Simulation summary

* monoclinic hafnium dioxide in P21/c, tungsten-tin pair (W_Hf–Sn_Hf), charge 0, spin 1, about C1 symmetry, nucleus: W with 7 O at 2.02 to 2.19 Å, part of the defect and with the most spin: HSE06 ∫(ρ↑ − ρ↓) dV over the atom's Voronoi cell 1.510 electrons, spin-up minus spin-down s occupation in the atom's PAW sphere 0.071 electrons, p contribution to the site's PAW-sphere spin magnetisation 0.006 electrons, d-orbital spin population in the atom's PAW sphere 1.435 electrons, f-projected spin magnetization within the atom's PAW sphere 0.001 electrons